Crystal; Symmetry; Theory; Remark; Energy of formation [eV per atom]
monoclinic In2AlP2Sb; Cm; DFT-HSE06; doubtful: it includes the strain energy of another functional's geometry; -0.3
orthorhombic TaNbV; Imma; PET-OMAD-S (machine-learned potential); -; 0.1
Ba2Sr3CaO6; C2/m; vdW-DF-cx; doubtful: it includes the strain energy of another functional's geometry; -2.9
orthorhombic CsAuPbTe2; Cmme; optB88-vdW; -; -0.6